Calculated properties

ScInAl2N4 [Pm], O substituting for N (next to 3 Al and 1 In), 1 in 16 / GGA-PBE / energy of substitution -1.45 eV
CuCd3Th8 [P422, no. 89], Ga(Cd) center (site 3 of 3), 1-in-6 replacement / PET-OMat-S (machine-learned potential) / energy of substitution -0.90 eV
Mo3WGe4Si4 [P4mm, no. 99], Ga(Si) center (next to 3 Ge, 3 Mo, 2 Si and 2 W), 1-in-8 replacement / GGA-PBE / energy of substitution 0.52 eV
GaInO3 [R3c, no. 161], W(In) center, 1-in-8 replacement / GGA-PBEsol (remark: doubtful) / energy of substitution 1.78 eV
baddeleyite-type titanium(IV) oxide [P2_1/c, no. 14], Hf(Ti) center, 1-in-8 replacement / PET-MAD-S 1.6 (machine-learned potential) / energy of substitution -1.33 eV
ZnY4P4O [P-43m, no. 215], Cl(O) center, 1-in-4 replacement / SevenNet-0+D3(BJ) (machine-learned potential) / energy of substitution 4.26 eV
orthorhombic tungsten hemicarbide, Cl(C) center, 1-in-8 replacement / r²SCAN (remark: doubtful: it includes the strain energy of another functional's geometry) / energy of substitution 5.54 eV
AlIn3P4 [R3m, no. 160], Fe(Al) center, 1-in-4 replacement / GGA-PBEsol / energy of substitution 2.34 eV
NbTaO5 [Pmn2_1, no. 31], As(O) center (next to 2 Nb and 1 Ta), 1-in-20 replacement / PW91 (remark: doubtful: it includes the strain energy of another functional's geometry) / energy of substitution 6.83 eV
GeSiO4 [C222_1, no. 20], P(O) center (site 1 of 2), 1-in-16 replacement / r²SCAN / energy of substitution 5.34 eV
Zr2CSn MAX phase, Si(C) center, 1-in-8 replacement / SevenNet-l3i5 (machine-learned potential) / energy of substitution 1.42 eV
MgZn2S3 [P3m1], As substituting for S (site 5 of 6), 1 in 24 / GGA-PBEsol / energy of substitution 3.31 eV
Ge7C [P3m1], P substituting for Ge (site 5 of 7), 1 in 28 / GGA-PBEsol / energy of substitution -0.15 eV
HgCu3C [R-3m, no. 166], Au(Hg) center, 1-in-7 replacement / GGA-PBE / energy of substitution -0.50 eV
Zn3Mg3S5Se [P3m1, no. 156], Li(Zn) center (site 3 of 3), 1-in-9 replacement / GGA-PBEsol / energy of substitution 0.41 eV
Sn2S3Te [P3m1], I substituting for Te, 1 in 4 / PBE+D3(BJ) / energy of substitution -0.86 eV
AlInPAs [P3m1, no. 156], Zn(Al) center (site 1 of 3), 1-in-9 replacement / PBE+D3 (remark: doubtful: it includes the strain energy of another functional's geometry) / energy of substitution 0.97 eV
4H-ZnS [P63mc], Cd substituting for Zn (site 1 of 2), 1 in 16 / GGA-PBEsol (remark: doubtful: it includes the strain energy of another functional's geometry) / energy of substitution 0.56 eV
MgSc2Se4 [I41/amd], Cu substituting for Mg, 1 in 4 / GGA-PBEsol / energy of substitution 2.62 eV
Ge11Si3 [Cm], Al substituting for Si (site 2 of 3), 1 in 9 / MACE-MPA-0 (machine-learned potential) / energy of substitution 0.15 eV
Nb3B2 [P4/mbm, no. 127], Cr(Nb) center (6-fold site), 1-in-18 replacement / SevenNet-l3i5 (machine-learned potential) / energy of substitution 1.69 eV
NbMoCN [P3m1], Hf substituting for Nb, 1 in 9 / MACE-MPA-0 (machine-learned potential) / energy of substitution -0.73 eV
Sn2RbAsBr2 [P-6m2, no. 187], Cl(Br) center, 1-in-8 replacement / DFT-LDA (remark: doubtful: it includes the strain energy of another functional's geometry) / energy of substitution -0.19 eV
GaAl2Sb3 [P3m1], Si substituting for Sb (next to 1 Al and 3 Ga), 1 in 12 / GGA-PBEsol / energy of substitution 0.88 eV